* La2GeI2 (space group P-3m1, #164): PBEsol+D3 (remark: doubtful: the gap is so narrow that the bands may be inverted) average electron effective mass 0.24 m₀
* BiGa2Au9 (space group P6/mmm, #191), Cd dopant on a Ga site, 1 out of 6: vdW-DF3-opt2 (remark: doubtful: it includes the strain energy of another functional's geometry) substitutional energy 0.5 eV
* Ag4La5(010) surface (space group C2/m, #12), film thickness 8.0 Å: r²SCAN+D3(BJ)+SOC average DOS within approximately ±0.2 eV of the Fermi level 1.082 states/eV per atom
* VNbTa2N4 (space group P-6m2, #187): DFT (r2SCAN) unit-cell parameter a 2.903 Å, c lattice constant 11.28 Å
* InPd3(100) surface (space group Pmmn, #59), film thickness 6.9 Å: r²SCAN+SOC E_surf 1.3 J m⁻²
* Ti2C (space group P-62m, #189): WC average DOS within approximately ±0.4 eV of the Fermi level 0.718 states/eV per atom
* InBi3S6 (space group Cm, #8), Si dopant on a Bi site (site 3 of 3), 1 out of 9: r²SCAN+rVV10 calculated largest spacing between adjacent energy levels near the Fermi level 1.112 eV, calculated energy gap between occupied and unoccupied states 0.000 eV
* KNa3Ag2SbBi (space group Pm, #6): SevenNet-l3i5 (machine-learned potential) modulus of rigidity (Hill average) 8.17 GPa, Hill-averaged Young's modulus 21.85 GPa, maximum zone-centre vibrational frequency of the computational cell 181.7 cm⁻¹, E_mix (ref. Na4Ag2SbBi and K4Ag2SbBi, both Amm2) 17.17 meV atom⁻¹, Poisson's ratio (Voigt–Reuss–Hill average) 0.338, isotropic aggregate V_P 2.706 km s⁻¹
* Rh3Pu(111) surface (space group Pm-3m, #221), film thickness 4.5 Å: LDA (VWN) (remark: doubtful: it includes the strain energy of another functional's geometry) E_surf 2.3 J m⁻²
* TlAuSb (space group Pna21, #33), neutral Au vacancy (site 2 of 2), 24-atom supercell, elemental reference states: DFT (r2SCAN) formation energy E_f 0.7 eV
* TaCs2BrI5 (space group I4mm, #107): DFT (r2SCAN) unit-cell parameter a 8.245 Å, c lattice constant 11.37 Å
* Ga3PtRu2 (space group P4/mmm, #123), neutral Pt vacancy, 24-atom supercell, elemental reference states: DFT (r2SCAN) formation energy E_f 1.2 eV